DFT results

P2 Pt10 Ti1 Zn1 [I4/mmm, no. 139] / PET-MAD-S 1.6 (machine-learned potential) / arithmetic mean of the Voigt and Reuss shear moduli: 71.05 GPa / Hill-averaged Young's modulus: 191.1 GPa / C11: 343.9 GPa / C12: 118.7 GPa / C13: 150.2 GPa / C33: 321.0 GPa
Ca2 Cu4 Ge1 S8 Si1 [Amm2, no. 38] / SevenNet-l3i5 (machine-learned potential) / arithmetic mean of the Voigt and Reuss shear moduli: 16.66 GPa / Hill-averaged Young's modulus: 45.67 GPa / Hill-averaged Poisson ratio: 0.370 / longitudinal wave speed cL in a polycrystal: 4.782 km s⁻¹ / vt (polycrystal): 2.169 km s⁻¹ / elastic Debye temperature θD: 267.1 K
Mo2W5 [R-3m], on the lattice of Ta2W5 / EAM (force field) / arithmetic mean of the Voigt and Reuss shear moduli: 136.8 GPa / Hill-averaged Young's modulus: 350.1 GPa / C11: 443.8 GPa / C12: 171.7 GPa / C13: 175.8 GPa / C33: 441.0 GPa
Ti4AuAsC2 [P-6m2] / MACE-MPA-0 (machine-learned potential) / arithmetic mean of the Voigt and Reuss shear moduli: 55.08 GPa / Hill-averaged Young's modulus: 146.4 GPa / C11: 253.4 GPa / C12: 110.5 GPa / C13: 108.3 GPa / C33: 159.0 GPa
Cd1 H4 K2 [I4/mmm, no. 139], using the K2MgH4 cell parameters / SevenNet-0 (machine-learned potential) / arithmetic mean of the Voigt and Reuss shear moduli: 16.04 GPa / Hill-averaged Young's modulus: 40.65 GPa / C11: 47.50 GPa / C12: 15.48 GPa / C13: 23.66 GPa / C33: 41.06 GPa
Br7 K1 Mn2 [Cmmm, no. 65] / DFT (PBEsol) (remark: not the ground state) / arithmetic mean of the Voigt and Reuss shear moduli: 4.06 GPa / Hill-averaged Young's modulus: 10.91 GPa / largest on-site spin moment: 3.632 μB / Hill-averaged Poisson ratio: 0.343 / longitudinal wave speed cL in a polycrystal: 2.095 km s⁻¹ / vt (polycrystal): 1.023 km s⁻¹
1T-SnSe2 [P-3m1] / r²SCAN+D3(BJ) / arithmetic mean of the Voigt and Reuss shear moduli: 19.84 GPa / Hill-averaged Young's modulus: 49.41 GPa / Hill-averaged Poisson ratio: 0.245 / longitudinal wave speed cL in a polycrystal: 3.176 km s⁻¹ / vt (polycrystal): 1.846 km s⁻¹
Co3 Mo1 W2 [Pmm2, no. 25] / PET-OMat-S (machine-learned potential) / arithmetic mean of the Voigt and Reuss shear moduli: 76.03 GPa / Hill-averaged Young's modulus: 207.1 GPa / Hill-averaged Poisson ratio: 0.362 / longitudinal wave speed cL in a polycrystal: 5.124 km s⁻¹ / vt (polycrystal): 2.384 km s⁻¹ / elastic Debye temperature θD: 337.8 K